Simulation summary

A-type La₂O₃, complex of La-site Zr and La-site Al (Zr_La–Al_La)
functional: HSE06
remark: the host may rearrange around Al_La–Zr_La(+2); shallow levels aren't counted
highest stable q: 2 e

α-Al2O3 (space group R-3c), Si on Al's site next to a vacancy of O
functional: HSE06
remark: Si_Al–v_O can rearrange into a lower defect; shallow levels aren't counted
highest stable q: 3 e